DFT results

Task: estimate the transition-state theory on r²SCAN+rVV10 result for the reaction N-H* + HfCl4 → N-HfCl3* + HCl at a full inhibitor layer of butyltrihydroxysilane (bound by Si(nBu)(OH)3 + NH2* → SiC4H11O3* + NH3; 3.4 per nm²) on amorphous Si₃N₄ with 4.3 NH₂ and 4.3 NH per 100 Å² of surface (1.16 nm² supercell, gas pressure 10 Pa) (remark: not checked against measurements; an unconfirmed saddle; its edge-sharing tetrahedra may be unusually reactive; one patch of a glass that a learned potential made; the slab has a lower form; with estimated vibrations).
Answer: log10 of the first-order pre-exponential factor for reaction of the adsorbed species in s⁻¹ at 250 °C 13.1 and log10 k_fwd (k_fwd in s⁻¹, adsorbed reactant) at 250 °C -8.9

Q: What does transition-state theory on r²SCAN+rVV10 give for the reaction [C4H10O3P]* + Ru(tmm)(CO)3 → [C4H10O3P]Ru(tmm)(CO)2* + CO (Ru(tmm)(CO)3 = tricarbonyl(trimethylenemethane)ruthenium) at a full inhibitor layer of butylphosphonic acid (bound by BuPO3H2 + H* → PC4H10O3* + H2; 5.1 per nm²) on Si(100)-(2×1), with one H on each dimer atom (1.18 nm² cell, gas at 10 Pa) (remark: not checked against measurements; from a constrained structure, not a true saddle; with estimated vibrations)?
A: The log10 of the first-order pre-exponential factor for reaction of the adsorbed species in s⁻¹ at 250 °C is 14.4 and the log10 k_fwd (k_fwd in s⁻¹, adsorbed reactant) at 250 °C is -43.1.

Task: estimate the transition-state theory on r²SCAN+rVV10 result for the reaction Hf(OtBu)4 → Hf(OtBu)3* + OtBu* (Hf(OtBu)4 = tetrakis(tert-butoxo)hafnium) at a full inhibitor layer of butylphosphonic acid (bound by BuPO3H2 → PC4H10O3* + ½ H2; 5.4 per nm²), less one molecule per cell, on bare tungsten(110) (1.48 nm² supercell, gas pressure 10 Pa) (remark: not checked against measurements; a surface atom is drawn up, over an unknown barrier; from a constrained structure, not a true saddle; the inhibitors move aside, over an unknown barrier; the reference layer relaxed to a lower form; with estimated vibrations).
Answer: log10 of the first-order pre-exponential factor for reaction of the adsorbed species in s⁻¹ at 250 °C 9.8 and log10 k_fwd (k_fwd in s⁻¹, adsorbed reactant) at 250 °C -88.9

Q: What does transition-state theory on r²SCAN+rVV10 give for the reaction [C5H7O2]* + Ru(tmm)(CO)3 → [C5H7O2]Ru(tmm)(CO)2* + CO (Ru(tmm)(CO)3 = tricarbonyl(trimethylenemethane)ruthenium) at a full inhibitor layer of acetylacetone (enol) (bound by Hacac + OH* → C5H7O2* + H2O; 2.8 per nm²), less one molecule per cell, on Cu₂O(100) surface bearing 5.6 bridging OH groups per nm², representing the native oxide of copper (1.43 nm² supercell, gas pressure 10 Pa) (remark: not checked against measurements; an unconfirmed saddle; with estimated vibrations)?
A: The log10 of the first-order pre-exponential factor for reaction of the adsorbed species in s⁻¹ at 250 °C is 12.4 and the log10 k_fwd (k_fwd in s⁻¹, adsorbed reactant) at 250 °C is -8.0.

Q: What does transition-state theory on r²SCAN+rVV10 give for the reaction [C6H6N]* + Mo(C6H6)2 → [C6H6N]Mo(C6H6)* + C6H6 at a full inhibitor layer of aniline (bound by aniline → C6H6N* + ½ H2; 4.5 per nm²) on TiN(100) (clean surface) (1.78 nm² supercell, gas pressure 10 Pa) (remark: not checked against measurements; a structure isn't fully relaxed; from a constrained structure, not a true saddle; with estimated vibrations)?
A: The log10 of the first-order pre-exponential factor for reaction of the adsorbed species in s⁻¹ at 250 °C is 12.7 and the log10 k_fwd (k_fwd in s⁻¹, adsorbed reactant) at 250 °C is -42.0.

Task: estimate the transition-state theory on r²SCAN+rVV10 result for the reaction [C6H17N2Si]* + Hf(NMe2)4 → NMe2* + [C6H17N2Si]Hf(NMe2)3* (Hf(NMe2)4 = tetrakis(dimethylamido)hafnium) at a full inhibitor layer of bis(dimethylamino)dimethylsilane (bound by SiMe2(NMe2)2 → SiC6H17N2* + ½ H2; 2.0 per nm²) on bare molybdenum(110) (1.54 nm² supercell, gas pressure 10 Pa) (remark: not checked against measurements; from a constrained structure, not a true saddle; with estimated vibrations).
Answer: log10 of the first-order pre-exponential factor for reaction of the adsorbed species in s⁻¹ at 250 °C 9.1 and log10 k_fwd (k_fwd in s⁻¹, adsorbed reactant) at 250 °C -19.9

Task: estimate the transition-state theory on r²SCAN+rVV10 result for the reaction O-H* + Hf(OtBu)4 → O-Hf(OtBu)3* + tBuOH (Hf(OtBu)4 = tetrakis(tert-butoxo)hafnium) at a full inhibitor layer of trimethoxy(propyl)silane (bound by Si(nPr)(OMe)3 + H* → SiC5H13O2* + CH4O; 2.5 per nm²) on amorphous HfO2 with 6.7 OH per nm² (1.19 nm² cell, gas at 10 Pa) (remark: not checked against measurements; crowded by its periodic images; from a constrained structure, not a true saddle; one patch of a glass that a learned potential made; with estimated vibrations).
Answer: log10 of the first-order pre-exponential factor for reaction of the adsorbed species in s⁻¹ at 250 °C 8.8 and log10 k_fwd (k_fwd in s⁻¹, adsorbed reactant) at 250 °C -31.6

Q: What does transition-state theory on r²SCAN+rVV10 give for the reaction [C5H14NSi]* + SiH2(NEt2)2 → NEt2* + [C5H14NSi]SiH2(NEt2)* (SiH2(NEt2)2 = bis(diethylamino)silane) at a full inhibitor layer of (dimethylamino)trimethylsilane (bound by SiMe3(NMe2) → SiC5H14N* + ½ H2; 1.9 per nm²) on bare ruthenium(0001) (1.57 nm² supercell, gas pressure 10 Pa) (remark: not checked against measurements; from a constrained structure, not a true saddle; with estimated vibrations)?
A: The log10 of the first-order pre-exponential factor for reaction of the adsorbed species in s⁻¹ at 250 °C is 11.4 and the log10 k_fwd (k_fwd in s⁻¹, adsorbed reactant) at 250 °C is -21.1.

Q: What does transition-state theory on r²SCAN+rVV10 give for the reaction [C2HN3]H* + RuO4 → [C2HN3]ORuO2(OH)* at a full inhibitor layer of 1,2,4-triazole (bound by triazole → C2H2N3* + ½ H2; 5.4 per nm²) on bare Cu(111) (1.48 nm² cell, gas at 10 Pa) (remark: not checked against measurements; from a constrained structure, not a true saddle; with estimated vibrations)?
A: The log10 of the first-order pre-exponential factor for reaction of the adsorbed species in s⁻¹ at 250 °C is 12.3 and the log10 k_fwd (k_fwd in s⁻¹, adsorbed reactant) at 250 °C is 0.3.

Task: estimate the transition-state theory on r²SCAN+rVV10 result for the reaction O-[C5H13O2Si]* + MoCl5 → O-MoCl4* + [C5H13O2Si]Cl at a full inhibitor layer of trimethoxy(propyl)silane (bound by Si(nPr)(OMe)3 + H* → SiC5H13O2* + CH4O; 2.8 per nm²), less one molecule per cell, on amorphous SiO2 with 4.1 OH per nm² (1.45 nm² cell, gas at 10 Pa) (remark: not checked against measurements; one patch of a glass that a learned potential made; the slab has a lower form; with estimated vibrations).
Answer: log10 of the first-order pre-exponential factor for reaction of the adsorbed species in s⁻¹ at 400 °C 13.2 and log10 k_fwd (k_fwd in s⁻¹, adsorbed reactant) at 400 °C -5.6

Task: estimate the transition-state theory on r²SCAN+rVV10 result for the reaction O-H* + MoO2Br2 → O-MoOBr2(OH)* on model native oxide of W: a-WO₃, 4.1 OH nm⁻² (1.46 nm² supercell, gas pressure 10 Pa) (remark: this method missed its lab check on sticking probabilities; a lower path may exist; one patch of a glass that a learned potential made; with estimated vibrations).
Answer: log10 of the first-order pre-exponential factor for reaction of the adsorbed species in s⁻¹ at 250 °C 12.1 and log10 k_fwd (k_fwd in s⁻¹, adsorbed reactant) at 250 °C 8.2

Task: estimate the transition-state theory on r²SCAN+rVV10 result for the reaction Hf(NMe2)4 → Hf(NMe2)3* + NMe2* (Hf(NMe2)4 = tetrakis(dimethylamido)hafnium) at a full inhibitor layer of butanethiol (bound by BuSH → C4H9S* + ½ H2; 5.4 per nm²) on bare Pt(111) (1.67 nm² cell, gas at 10 Pa) (remark: not checked against measurements; a surface atom is drawn up, over an unknown barrier; from a constrained structure, not a true saddle; with estimated vibrations).
Answer: log10 of the first-order pre-exponential factor for reaction of the adsorbed species in s⁻¹ at 250 °C 7.9 and log10 k_fwd (k_fwd in s⁻¹, adsorbed reactant) at 250 °C -26.6

Task: estimate the transition-state theory on r²SCAN+rVV10 result for the reaction MoO2Br2 → MoO2Br* + Br* on amorphous Ta2O5 with 4.7 OH per nm² (1.27 nm² cell, gas at 10 Pa) (remark: this method missed its lab check on sticking probabilities; a higher saddle may lie on the way; includes a surface proton's move; one patch of a glass that a learned potential made; other bonds change too; the saddle may be that of another motion; the slab has a lower form; with estimated vibrations).
Answer: log10 of the first-order pre-exponential factor for reaction of the adsorbed species in s⁻¹ at 250 °C 13.5 and log10 k_fwd (k_fwd in s⁻¹, adsorbed reactant) at 250 °C 11.5

Q: What does transition-state theory on r²SCAN+rVV10 give for the reaction O-H* + MoCl5 → O-MoCl4* + HCl at a full inhibitor layer of isopropanol (bound by iPrOH + OH* → C3H7O* + H2O; 3.6 per nm²), less one molecule per cell, on a-Al₂O₃ slab with 7.2 surface OH per nm² (1.11 nm² supercell, gas pressure 10 Pa) (remark: not checked against measurements; one patch of a glass that a learned potential made; the slab has a lower form; with estimated vibrations)?
A: The log10 of the first-order pre-exponential factor for reaction of the adsorbed species in s⁻¹ at 400 °C is 13.0 and the log10 k_fwd (k_fwd in s⁻¹, adsorbed reactant) at 400 °C is 7.7.